| compound | space group | system | method | remark | result |
|---|---|---|---|---|---|
| GaAl6P4As3 | R3m | neutral H interstitial, 42-atom cell | r2SCAN | - | largest shift of a host atom 0.841 Å |
| BiNbMg<sub>14</sub> | P-6m2, #187 | neutral Mg-site vacancy (V<sub>Mg</sub>) (next to 10 Mg and 2 Nb), 48-atom cell | r2SCAN | - | mean outward shift of the defect site's first shell of neighbours -0.035 Å; largest shift of a host atom 0.168 Å |
| (1 0 0) HgTl<sub>2</sub>GeTe<sub>4</sub> surface | I-42m, #121 | 12.5 Å film | HISS+SOC | - | electron affinity 4.59 eV |
| CoTlCl<sub>3</sub> | P6<sub>3</sub>/mmc, #194 | neutral interstitial O atom (O<sub>i</sub>), 30-atom cell | r2SCAN+rVV10 | - | net spin moment of the cell 18 μB; largest spin moment on one atom 2.626 μB |
| Nb<sub>6</sub>C<sub>3</sub>N | R3, #146 | Ge substituting for C (Ge<sub>C</sub>) (site 1 of 3), 1 in 12 | HSE06 | - | density of states within about 0.4 eV of the Fermi level 0.343 states/eV per atom |
| Cs4K4Te3Se | I4mm | - | PET-OMat-S (machine-learned potential) | - | transverse speed of sound in a polycrystal 1.170 km/s; elastic Debye temperature 108.1 K |
| MgLaCuGa | F-43m | - | LDA | - | density of states within about 0.4 eV of the Fermi level 0.416 states/eV per atom |
| (1 0 0) PtLaGe<sub>3</sub> surface | P2/m, #10 | 12.7 Å film | HSE06 | doubtful: it includes the strain energy of another functional's geometry | surface energy 1.09 J/m² |
| AuAg5In2 | Pbam | neutral In-on-Ag antisite (site 2 of 3), 32-atom cell | LDA | - | density of states within about 0.4 eV of the Fermi level 0.297 states/eV per atom |
| (0001) NiCo<sub>3</sub> surface | P6<sub>3</sub>/mmc, #194 | 7.9 Å film | LDA | - | work function 5.25 eV |
| InTaO4 | Pnc2 | neutral O interstitial, 24-atom cell, from the pure elements | HSE06 | doubtful: it includes the strain energy of another functional's geometry | defect formation energy 2.21 eV |
| TiMo8 | I4/mmm | neutral Mo vacancy (next to 6 Mo and 2 Ti), 27-atom cell, Ti-rich | PET-OMAD-S (machine-learned potential) | - | defect formation energy 3.19 eV |